DFT results

DFT-HSE06 predicts that O at an interstitial site in amorphous Ga-Zn oxide (Ga:Zn = 5:1 at. ratio) (relative to (1/2)O2 with E_F at the CB minimum, site whose relaxed q = 0 state is a peroxy group, bonds in Å: first O to Ga 1.98 and Zn 2.02, second O to Ga 1.89 and Zn 2.06) (remark: a learned potential made the glass; not checked against measurements, and a related check on crystals missed; one site in one model) has a formation energy at charge -2 of -2.24 eV.
rev-vdW-DF2 gives adsorbed CCCC(CF2)O on the Al/Cu-terminated (001) facet of the η2 phase of CuAl (lattice parameters a > c > b) (remark: this method missed its lab check) a formation energy with CH4(g), H2O(g), HF(g) and H2(g) as reference species of 8.71 eV.
rev-vdW-DF2 predicts that Si-terminated Mo3Si(110) with 14.8 Si per nm² preadsorbed plus adsorbed atomic H (A = 1.35 nm²) (remark: this method missed its lab check on clean surfaces; the surface itself rearranges; the layer has a lower arrangement that the search missed) has a formation energy with H2(g) as the reference state of -0.25 eV and a change in adsorption energy relative to the clean surface (positive = weaker binding) of -0.16 eV.
DFT-r2SCAN gives the neutral Si vacancy in RhSi (#62) (remark: not checked against measurements) a formation energy relative to bulk Si of 3.07 eV.
r2SCAN+rVV10//rev-vdW-DF2 gives COH adsorbed on the Ir (100) facet (remark: the same calculation in rev-vdW-DF2 missed its lab check) a formation energy referenced to gas-phase CH4, H2O and H2 of 0.73 eV.
HISS gives one excess H₂O, molecular or hydrolysed into two hydroxyls, in a-GaZnO (Ga:Zn = 1:1) (averaged over void-adjacent sites, E_F at the CBM, relative to H₂O(g)) (remark: a learned potential made the glass; not checked against measurements, and a related check on crystals missed; without dispersion) an E_f at q = 0, two OH groups of -0.85 eV and a formation energy, charge 0, as a whole molecule of -0.44 eV.
DFT-HSE06 predicts that an As monovacancy near the interface of HfO2-capped, Ga-terminated GaAs(001) (4.7 Å into the GaAs from interface 1, the upper cation-terminated (001) face of GaAs against HfO2, at a site bonded to 4 Ga, Fermi level at the VBM of GaAs, against grey As) (remark: one site in one model; not converged with the cell's size; not checked against measurements) has a formation energy of the defect with charge q = -1 of 4.33 eV.
DD-PBE0 predicts that O interstitial in amorphous InGaZnO4 (at a site where it rests at charge 0 as a peroxide ion, with O bonded to Ga at 2.00 Å, Zn at 2.28 Å, and O bonded to Ga at 1.93 Å, Zn at 2.14 Å, In at 2.43 Å, Fermi level at the conduction band minimum, against ½O2) (remark: a learned potential made the glass; not checked against measurements, and a related check on crystals missed; a single hole may be bound too weakly; one site in one model) has a formation energy at charge -1 of -0.42 eV.
DFT-HSE06 predicts that an O vacancy near the interface of amorphous La2O3 on amorphous HfO2 (5.7 Å into the amorphous La2O3 from interface 1, at a site bonded to 4 La, Fermi level at the VBM of amorphous La2O3, against O2 molecules) (remark: one site in one model; the defect moves or rebonds away from this site; not converged with the cell's size; a lower structure may be missing; not checked against measurements) has a formation energy of the defect with charge q = +2 of -2.07 eV.
optB88-vdW//rev-vdW-DF2 gives Al(CH3CH(CH2)CH3)(acac) adsorbed on Al-terminated NiAl(100) (acac: acetylacetonate) (remark: the same calculation in rev-vdW-DF2 missed its lab check) a formation energy w.r.t. Al(s) + CH4(g) + H2O(g) + H2(g) of 2.38 eV.
DFT-r2SCAN predicts that amorphous indium gallium zinc oxide (In:Ga:Zn = 2:1:2 in atomic ratio) with interstitial oxygen (at a site where it rests at charge 0 as a peroxide ion, with O bonded to Zn at 2.10 Å, In at 2.20 Å, In at 2.23 Å, and O bonded to In at 2.30 Å, In at 2.41 Å, In at 2.44 Å, Fermi level at the conduction band minimum, against ½O2) (remark: a learned potential made the glass; not checked against measurements, and a related check on crystals missed; one site in one model) has a formation energy at charge 0 of 0.64 eV and a formation energy at charge -2 of -0.81 eV.
RPBE//rev-vdW-DF2 gives SiHI2 on nickel-terminated δ-Ni2Si(100) (axes b < a < c) with a pre-existing silicon coverage of 15.3 atoms per nm² (A = 1.05 nm²) (remark: the same calculation in rev-vdW-DF2 missed its lab check on clean surfaces) a formation energy referenced to gas-phase HI, SiH4 and H2 of -1.41 eV.
DFT-r2SCAN predicts that O interstitial near the amorphous HfO2/amorphous In2O3 interface (d = 0.3 Å into a-HfO2 (interface 2), coordination 1 Hf + 2 O for charge +2 and 3 Hf for charge -2, Fermi level at the a-In2O3 valence-band maximum, μ from O2 molecules) (remark: one site in one model; includes a wider rearrangement of the stack; its depth differs with its charge; not checked against measurements) has a formation energy of the defect with charge q = -2 of 2.69 eV.
rev-vdW-DF2 predicts that Ru(CH3C(CH)C(CH2)CH3) adsorbed on Al/Ru-terminated RuAl(110) (remark: this method missed its lab check; some starts fell apart, so it may be short-lived) has a formation energy relative to Ru(s), CH4(g) and H2(g) of 5.39 eV.
DFT-r2SCAN predicts that O interstitial near the amorphous HfO2/amorphous Al2O3 interface (0.1 Å into the amorphous Al2O3 from interface 2, bonded to 1 Al + 2 Hf + 1 O at charge 0, bonded to 1 Al + 2 Hf at charge -2, Fermi level at the VBM of amorphous HfO2, against O2 molecules) (remark: one site in one model; not checked against measurements) has a formation energy of the defect with charge q = -2 of 2.51 eV.
RPBE//rev-vdW-DF2 predicts that Al(N(CH3)2)Cp adsorbed on Al/Cu-terminated θ-CuAl2(101) (remark: the same calculation in rev-vdW-DF2 missed its lab check) has a formation energy w.r.t. Al(s) + CH4(g) + NH3(g) + H2(g) of 8.17 eV.
HISS predicts that O vacancy close to the In0.5Ga0.5As(110)/Al2O3 interface (2.5 Å into the amorphous Al2O3 from interface 2, the lower (110) face of In0.5Ga0.5As against Al2O3, at a site bonded to 3 Al, Fermi level at the VBM of In0.5Ga0.5As, against O2 molecules) (remark: one site in one model; not converged with the cell's size; not checked against measurements) has a formation energy of the defect with charge q = +1 of 6.26 eV and a formation energy of the defect with charge q = 0 of 5.78 eV.
DFT-r2SCAN gives V_O defect in the interface region of GeO2 on Ge(111) (a-GeO2, 0.6 Å from interface 1, 2-Ge-bonded site, E_F at Ge VBM, chemical potential from the O2 molecule) (remark: one site in one model; not checked against measurements) a formation energy of the defect with charge q = +1 of 4.33 eV, a formation energy of the defect with charge q = 0 of 2.84 eV, a formation energy of the defect with charge q = -1 of 3.59 eV and a formation energy of the defect with charge q = -2 of 4.40 eV.
r2SCAN+rVV10//rev-vdW-DF2 predicts that Rh(CH3C(O)CHC(CH2)O)(CO)2 adsorbed on Rh(100) (remark: the same calculation in rev-vdW-DF2 missed its lab check) has a formation energy w.r.t. Rh(s) + CH4(g) + H2O(g) + H2(g) of 6.48 eV.
HISS predicts that an In vacancy near the interface of Al2O3 on an In-terminated InP(001) surface (6.5 Å into the InP from interface 1, the upper cation-terminated (001) face of InP against Al2O3, at a site bonded to 4 P, Fermi level at the VBM of InP, against tetragonal In) (remark: one site in one model; the defect moves or rebonds away from this site; not converged with the cell's size; a hybrid's energy for a metal is a doubtful reference; not checked against measurements) has a formation energy of the defect with charge q = +1 of 2.78 eV.
RPBE//rev-vdW-DF2 predicts that atomic O adsorbed on Si-terminated NbSi2(10-12) precovered with 11.7 O per nm² (A = 1.53 nm²) (remark: the same calculation in rev-vdW-DF2 missed its lab check on clean surfaces; the surface itself rearranges; the layer has a lower arrangement that the search missed; may include a further rebuilding of the surface) has an energy of formation from H2O(g) and H2(g) of -1.08 eV and a change in adsorption energy relative to the clean surface (positive = weaker binding) of -0.09 eV.
r2SCAN+rVV10 gives interstitial oxygen close to the interface of a-HfO2 on 1L MoS2 (0.2 Å into the monolayer MoS2 from interface 2, bonded to 1 Hf + 1 S at charge 0, bonded to 1 H + 2 Hf at charge -2, Fermi level at the VBM of monolayer MoS2, against O2 molecules) (remark: one site in one model; the defect moves or rebonds away from this site; its depth differs with its charge; not checked against measurements) a formation energy of the defect with charge q = -2 of 2.07 eV.
DD-PBE0 predicts that N on O's site in amorphous In-Ga-Zn oxide (In:Ga:Zn = 2:2:1) (at an O site originally bonded to Ga at 1.85 Å, Ga at 1.86 Å, In at 2.25 Å, Fermi level at the conduction band minimum, against ½N2 and ½O2) (remark: a learned potential made the glass; not checked against measurements, and a related check on crystals missed; one site in one model; includes a lasting rearrangement of the glass) has a formation energy at charge -1 of 3.72 eV.
RPBE//rev-vdW-DF2 predicts that cyclo[CH(SiH)CHCHCHCH] adsorbed on Mo/Si-terminated tetragonal MoSi2(110) (remark: the same calculation in rev-vdW-DF2 missed its lab check) has a formation energy referenced to gas-phase SiH4, CH4 and H2 of 6.24 eV.